Simulation summary

Compound & Theory & Electron barrier from the first layer into the second [eV] & Calculated first layer's gap [eV] & Calculated second layer's gap [eV] \\
\hline
junction between Al$_{0.9375}$In$_{0.0625}$N and Ga$_{0.0625}$Al$_{0.9375}$N, pseudomorphic on GaN(0001) & HSE06 + SOC & 0.271 & 4.72 & 4.93 \\